Q: What does DFT-HSE06 give for Ag3BiSe4 (Amm2)?
A: The DOS near EF (about ±0.4 eV) is 0.402 states/eV per atom.

Q: What does DFT-HSE06 give for Ti6CuRhPt4 (Cmmm, No. 65)?
A: The DOS near EF (about ±0.4 eV) is 0.760 states/eV per atom.

Task: estimate the DFT-r2SCAN result for Ag3AlS4 (Fmm2).
Answer: DOS near EF (about ±0.4 eV) 0.613 states/eV per atom

Q: What does DFT (LDA) give for PdRu6Sn4 (P3m1, No. 156) (P = 6 GPa)?
A: The DOS near EF (about ±0.4 eV) is 0.979 states/eV per atom and the maximum spin magnetic moment on a single atom is 0.000 μ_B.